{"formula": "Sr3W2N6 (strontium tungsten nitride)", "sg": "I4/mmm", "xc": "r²SCAN", "formation energy [eV/atom]": -1.06}
{"formula": "K2Pd3S4 (potassium palladium sulfide)", "sg": "Fddd", "xc": "r²SCAN", "rms displacement along one axis at 0 K (K) [Å]": 0.075, "rms displacement along one axis at 0 K (Pd) [Å]": 0.042, "rms displacement along one axis at 0 K (S) [Å]": 0.055}
{"formula": "La5Mo4O16 (lanthanum molybdenum oxide)", "sg": "P1", "xc": "r2SCAN+U and PBEsol+U", "static dielectric constant": 27.3}
{"formula": "Tb2O2Te (terbium oxytelluride)", "sg": "I4/mmm", "xc": "HSE", "electronic permittivity": 6.16, "refractive index": 2.48, "birefringence": 0.299, "reflectance below the gap": 0.181, "electronic polarisability [Å³ per formula unit]": 14.6}
{"formula": "pseudowollastonite-type strontium germanate", "sg": "C2/c", "case": "conduction-band electrons", "xc": "r2SCAN with spin–orbit coupling", "Seebeck coefficient at 900 K (doping 1e+18 per cm³) [μV/K]": -535, "Seebeck coefficient at 900 K (doping 1e+19 per cm³) [μV/K]": -339, "Seebeck coefficient at 900 K (doping 1e+20 per cm³) [μV/K]": -157}
{"formula": "LiSrBi", "sg": "Pnma", "case": "at 600 K", "xc": "r2SCAN+rVV10", "frequency below which heat is carried (50%) [cm-1]": 42, "frequency below which heat is carried (90%) [cm-1]": 73}
{"formula": "CaZnGe2N4", "sg": "I-4", "xc": "r²SCAN", "rms displacement along one axis at 0 K (Ca) [Å]": 0.050, "rms displacement along one axis at 0 K (Zn) [Å]": 0.043, "rms displacement along one axis at 0 K (Ge) [Å]": 0.034, "rms displacement along one axis at 0 K (N) [Å]": 0.053}
{"formula": "Na2HPO4·H2O", "sg": "P-1", "xc": "r²SCAN", "isochoric specific heat at 298 K [J/(g K)]": 1.01}
{"formula": "chalcopyrite beryllium silicon nitride", "case": "at 600 K", "xc": "r²SCAN", "lattice thermal conductivity [W/(m K)]": 69, "isotopically pure lattice thermal conductivity [W/(m K)]": 70, "lattice thermal conductivity in 100 nm grains [W/(m K)]": 43, "lattice thermal diffusivity [mm²/s]": 17, "isochoric heat capacity [MJ/(m³ K)]": 4.07, "heat capacity weighted anharmonic linewidth percent of frequency": 0.46}
{"formula": "Zn(HSO4)2 (zinc hydrogen sulfate)", "sg": "P2_1/c", "case": "hole-type charge carriers", "xc": "r2SCAN with spin–orbit coupling", "highest power factor over relaxation time (300 K) [×10¹⁰ W/(m K² s)]": 6.7, "highest power factor over relaxation time (600 K) [×10¹⁰ W/(m K² s)]": 13, "highest power factor over relaxation time (900 K) [×10¹⁰ W/(m K² s)]": 15}
{"formula": "Bi12FeO20 (bismuth iron oxide)", "sg": "I222", "case": "at 300 K", "xc": "r2SCAN+U", "cubic forces at classical thermal displacements percent of harmonic": 16, "four phonon percent of heat carrying phonons scattering": 25, "tunnelling percent of conductivity": 64}
{"formula": "Na2UTe2O10", "sg": "C2/m", "xc": "r²SCAN", "static dielectric constant": 10.2}
{"formula": "CeMn(AsO4)2", "sg": "I-4m2", "xc": "r2SCAN+U", "mean on site force constant (Ce) [N/m]": 290, "mean on site force constant (Mn) [N/m]": 77, "mean on site force constant (As) [N/m]": 753, "mean on site force constant (O) [N/m]": 243}
{"formula": "TeSe2", "sg": "R-3m", "xc": "r2SCAN+rVV10", "calculated band gap [eV]": 0.19}
{"formula": "Ba2HfSnO6 (barium hafnium tin oxide)", "sg": "Fm-3m", "case": "at 300 K", "xc": "r²SCAN", "lattice thermal conductivity [W/(m K)]": 9.1, "isotopically pure lattice thermal conductivity [W/(m K)]": 9.2, "lattice thermal conductivity in 100 nm grains [W/(m K)]": 6.3, "lattice thermal diffusivity [mm²/s]": 3.8, "isochoric heat capacity [MJ/(m³ K)]": 2.39, "heat capacity weighted anharmonic linewidth percent of frequency": 1.6}
{"formula": "Sr2AuP (strontium gold phosphide)", "sg": "P2_1/m", "case": "conduction-band electrons", "xc": "r2SCAN with spin–orbit coupling", "remark": "The undoped crystal's own electrons and holes change the coefficient by 10 μV/K or more up to 10¹⁸ per cm³ at 900 K, and the second set's often at heavier doping and lower temperature too. Those values hang on the gap, and on giving electrons and holes the same relaxation time. r2SCAN usually makes a gap too narrow. HSE06 gives these bands a gap of 1.18 eV", "highest power factor over relaxation time (with a coefficient of at least 100 microvolt per K, 600 K) [×10¹⁰ W/(m K² s)]": 20}
{"formula": "CsSi(P2O7)F", "sg": "P2_1", "case": "conduction-band electrons", "xc": "r2SCAN with spin–orbit coupling", "Seebeck coefficient at 300 K (doping 1e+18 per cm³) [μV/K]": -411, "Seebeck coefficient at 300 K (doping 1e+19 per cm³) [μV/K]": -220, "Seebeck coefficient at 300 K (doping 1e+20 per cm³) [μV/K]": -72}
{"formula": "Cs2V4O9", "sg": "P42/m", "xc": "r2SCAN+U", "mean phonon frequency (Cs) [cm-1]": 57, "mean phonon frequency (V) [cm-1]": 362, "mean phonon frequency (O) [cm-1]": 433}
{"formula": "Na2TeO4", "sg": "Pbcn", "xc": "r²SCAN", "rms displacement at 298 K (Na, a) [Å]": 0.106, "rms displacement at 298 K (Na, b) [Å]": 0.120, "rms displacement at 298 K (Na, c) [Å]": 0.132, "rms displacement at 298 K (Te, a) [Å]": 0.084, "rms displacement at 298 K (Te, b) [Å]": 0.068, "rms displacement at 298 K (Te, c) [Å]": 0.063}
{"formula": "Sr4Ti5Si4O22", "sg": "C2/m", "xc": "r²SCAN", "mean phonon frequency (Sr) [cm-1]": 130, "mean phonon frequency (Ti) [cm-1]": 318, "mean phonon frequency (Si) [cm-1]": 584, "mean phonon frequency (O) [cm-1]": 467}
{"formula": "Sc3MgZn4 intermetallic", "sg": "I4/mmm", "xc": "r²SCAN", "phonon-limited resistivity at 300 K [μΩ cm]": 25.0}
{"formula": "ZrRhBi intermetallic", "sg": "F-43m", "case": "conduction-band electrons", "xc": "r2SCAN with spin–orbit coupling", "remark": "The undoped crystal's own electrons and holes change the coefficient by 10 μV/K or more up to 10¹⁸ per cm³ at 900 K, and the second set's often at heavier doping and lower temperature too. Those values hang on the gap, and on giving electrons and holes the same relaxation time. HSE06 gives these bands a gap of 1.25 eV", "highest power factor over relaxation time (300 K) [×10¹⁰ W/(m K² s)]": 22, "highest power factor over relaxation time (600 K) [×10¹⁰ W/(m K² s)]": 61, "highest power factor over relaxation time (900 K) [×10¹⁰ W/(m K² s)]": 93}
{"formula": "Al2Te5 (aluminum telluride)", "sg": "C2/m", "case": "conduction-band electrons", "xc": "r2SCAN with spin–orbit coupling", "remark": "The undoped crystal's own electrons and holes change the coefficient by 10 μV/K or more up to 10¹⁸ per cm³ at 900 K, and the second set's often at heavier doping and lower temperature too. Those values hang on the gap, and on giving electrons and holes the same relaxation time. r2SCAN usually makes a gap too narrow. HSE06 gives these bands a gap of 1.38 eV", "Seebeck coefficient at 600 K (doping 1e+18 per cm³) [μV/K]": -546, "Seebeck coefficient at 600 K (doping 1e+19 per cm³) [μV/K]": -350, "Seebeck coefficient at 600 K (doping 1e+20 per cm³) [μV/K]": -175, "Seebeck coefficient at 600 K (doping 1e+21 per cm³) [μV/K]": -81}
{"formula": "Cu2CdSiTeSe3", "sg": "Cm", "xc": "r²SCAN", "vibrational free energy (50 K) [meV/atom]": 28, "vibrational free energy (100 K) [meV/atom]": 22, "vibrational free energy (200 K) [meV/atom]": -1, "vibrational free energy (298 K) [meV/atom]": -35, "vibrational free energy (600 K) [meV/atom]": -183, "vibrational free energy (1000 K) [meV/atom]": -439}